First-principles data

intermetallic InCu4Sn in No. 216 by r2SCAN meta-GGA => mean atomic volume 15.0 Å^3/atom
KRb3Pt2H4 in P-4m2, -0.8% uniaxial strain along [100] by PET-MAD-S 1.6 (machine-learned potential) => mean atomic volume 25.3 Å^3/atom